Simulation summary

adsorbed SiF on the (100) surface of iridium, 1.19 nm² cell; r2SCAN+rVV10//rev-vdW-DF2 (remark: lies above a mixture of thinner and denser layers in rev-vdW-DF2); mean formation energy per adsorbate (2.5 per nm², against HF(g), SiH4(g) and H2(g)): -4.60 eV